{"formula": "zinc blende InAs", "sg": "F-43m, #216", "case": "indium-site chromium (Cr_In), at the defect's most favorable μ limit", "xc": "r2SCAN+rVV10 with HSE06 band edges", "defect formation energy at mid-gap [eV]": 1.38}
{"formula": "Li2PtI6O18", "sg": "P3, #143", "case": "oxygen-site sulfur (S_O), 3d site at (0.53, 0.39, 0.32), in equilibrium with the decomposition phases", "xc": "r2SCAN with HSE06 band edges", "remark": "further charges may be stable", "defect formation energy at mid-gap [eV]": 8.04}